Computed values

## SiH3CH3_ad on the CoSi(100) facet terminated by both Co and Si and already bearing CO at a surface density of 3.4 nm⁻², simulation cell of 1.17 nm² in the surface plane
RPBE//rev-vdW-DF2 results
remark: the same calculation in rev-vdW-DF2 missed its lab check on clean surfaces
adsorption energy (negative if bound): -0.61 eV

## SiHCl3 adsorbed on Ni/Si-terminated NiSi(111) precovered with 7.8 Ni per nm², 1.16 nm² cell
optB88-vdW//rev-vdW-DF2 results
remark: the same calculation in rev-vdW-DF2 missed its lab check on clean surfaces; an adsorbed state may be short-lived; it may split as it lands
adsorption energy (negative if bound): -1.57 eV

## O2 on acac-precovered Rh(211) (1.7 acac/nm²), 1.78 nm² cell, acac: acetylacetonate
RPBE//rev-vdW-DF2 results
remark: the same calculation in rev-vdW-DF2 missed its lab check on clean surfaces; an adsorbed state may be short-lived
adsorption energy (negative if bound): -1.64 eV

## HNMe2 adsorbed on bare TiC(100), coverage 0.82 per nm², intact
vdW-DF2 results
remark: the same calculation in r2SCAN+rVV10 missed its lab check
adsorption energy (negative if bound): -0.91 eV

## CH3 on the (10-15) surface of ruthenium precovered with 8.9 CO species per nm², simulation cell of 1.35 nm² in the surface plane
r2SCAN+rVV10//rev-vdW-DF2 results
remark: the same calculation in rev-vdW-DF2 missed its lab check on clean surfaces; the layer rearranges into a higher form than its reference, and a lower one may exist; the search may have missed a lower arrangement of the layer
adsorption energy (negative if bound): -2.23 eV
change in adsorption energy from the clean surface (positive if weaker): 0.37 eV

## MoOCl4 adsorbed on Si-terminated Mo3Si(110) precovered with 14.8 O per nm², simulation cell of 1.35 nm² in the surface plane
rev-vdW-DF2 results
remark: this method missed its lab check on clean surfaces; the surface itself rearranges; an adsorbed state may be short-lived; only a state on top of the layer, and a chemisorbed one may have been missed; it may split as it lands; the layer has a lower arrangement that the search missed
adsorption energy (negative if bound): -0.50 eV

## CH3 adsorbed on Si-terminated PtSi(011) (axes b < a < c) precovered with 15.8 Si per nm², simulation cell of 1.58 nm² in the surface plane
rev-vdW-DF2 results
remark: this method missed its lab check on clean surfaces; the surface itself rearranges; the layer rearranges into a lower form than its reference; the search may have missed a lower arrangement of the layer
adsorption energy (negative if bound): -2.97 eV
change in adsorption energy from the clean surface (positive if weaker): 0.05 eV

## SiMe3(NMe2) adsorbed on fluorinated α-Al2O3(0001), with 5.1 terminal F and 5.1 bridging F per nm², coverage 0.73 × 10¹⁴ cm⁻², molecular state
rev-vdW-DF2//r2SCAN+rVV10 results
remark: not checked against measurements; a bond of the surface opens
adsorption energy (negative if bound): -1.35 eV

## CH3 adsorbed on Si-terminated NbSi2(10-12) precovered with 16.9 Nb per nm², simulation cell of 1.53 nm² in the surface plane
optB88-vdW//rev-vdW-DF2 results
remark: the same calculation in rev-vdW-DF2 missed its lab check on clean surfaces; the surface itself rearranges; the layer rearranges into a lower form than its reference; an adsorbed state may be short-lived; the layer is metastable
adsorption energy (negative if bound): -2.68 eV
change in adsorption energy from the clean surface (positive if weaker): -0.20 eV

## adsorbed CO on Ge(110):H with every surface Ge site bearing one H, coverage 0.74 × 10¹⁴ cm⁻², molecular state
HSE06-D3//r2SCAN+rVV10 results
remark: not checked against measurements
adsorption energy (negative if bound): -0.13 eV

## BF3 adsorption complex on an isolated two-dimensional WSe2 single layer, coverage 0.66 × 10¹⁴ cm⁻², molecular state
rev-vdW-DF2//r2SCAN+rVV10 results
remark: not checked against measurements
adsorption energy (negative if bound): -0.19 eV

## SiH3(NMe2) adsorbed on amorphous Ta2O5 with 4.7 OH per nm², coverage 0.79 × 10¹⁴ cm⁻², molecular state
RPBE-D3//r2SCAN+rVV10 results
remark: not checked against measurements; one small patch, and a learned potential made the glass; the surface is metastable, as it has a lower form
adsorption energy (negative if bound): -1.16 eV